DFT results

CH3CH* → CH3C* + H* on Ru(10-15)
functional: harmonic transition-state theory on rev-vdW-DF2
remark: this method missed its lab check on barriers
log₁₀ of the forward rate constant kf (s⁻¹) at 200 °C: 11.0
log₁₀ of the forward rate constant kf (s⁻¹) at 300 °C: 11.3
log₁₀ of the forward rate constant kf (s⁻¹) at 400 °C: 11.5
common logarithm of the rate constant of the back reaction in s⁻¹ per site, at 300 °C and unit coverages: 5.2

Al(CH3)3Cl* → Al(CH3)3* + Cl* on Rh(211)
functional: harmonic transition-state theory on r2SCAN+rVV10//rev-vdW-DF2
remark: the same calculation in rev-vdW-DF2 missed its lab check on barriers; a pose with a barely broken bond is lower; the saddle is mainly another motion than the bond's breaking; the slab's lower magnetic state isn't used; further bonds break past the saddle
log₁₀ of the forward rate constant kf (s⁻¹) at 200 °C: 10.6
log₁₀ of the forward rate constant kf (s⁻¹) at 300 °C: 11.0
log₁₀ of the forward rate constant kf (s⁻¹) at 400 °C: 11.3